Calculated properties

## ordered Ba0.5Ca0.5HfO3 in Fm-3m
PBEsol results
volumetric mass density: 7.534 g/cc
mean distance to the closest neighbouring atom: 2.226 Å
cell length a: 8.222 Å
mean Hf-site bond distance (CN = 6): 2.055 Å